First-principles data

formula, system, method, remark, result
Si–Sn oxidation by HO2⁻(aq) in SiGeSn modeled as the SiF3-SnH3 cluster, "3 further explicit waters, etchant at 1 mol/L, a second alternative to the lowest path found, multistep oxidation", ωB97M-V/SMD//B3LYP-D4, "this method missed its lab check; rough, as a constrained structure stands in for a saddle", Gibbs free energy barrier at 25 °C (largest rise from the reactants or any preceding minimum) 42.1 kJ/mol
interstitial O in amorphous In-Ga-Zn oxide (In:Ga:Zn = 1:1:2), "charge -1, with O bonded to Ga at 1.95 Å, Zn at 2.05 Å, In at 2.15 Å", r2SCAN meta-GGA, a learned potential made the glass, net atomic charge of that O from Bader analysis -1.00 e